Crystal; System; Theory; Remark; out-of-plane IR intensity per cell [km/mol]
alpha-cristobalite SiO2 (101) surface carrying 4.9 × 10¹⁴ single silanols/cm²; "band of the Si-O stretch of OH bonded to Si (mixed with the bend of OH bonded to Si; motion of the slab's own bonds; 5 modes per cell) at the reacting site after the step Ta-O-H* + HfCl4 → Ta-O-HfCl3* + HCl (earlier: TaCl5 binds at O-H and loses Cl as HCl, then H2O replaces the grafted group's Cl with OH, releasing HCl (four times)), 1.6 nm² surface cell"; rev-vdW-DF2; "not checked against measurements; the product may have lower forms"; 220
β-Si3N4(0001) functionalized with NH2 at 6.0/nm² and NH at 6.0/nm²; "band of the bend of NH bonded to two Si (the 3rd highest in wavenumber of 3 such; one mode per cell) at the reacting site after the step N-H* + SiMe3Cl → N-SiMe2Cl* + CH4, 1.5 nm² surface cell"; r2SCAN+rVV10; "not checked against measurements; the product may have lower forms"; 0.0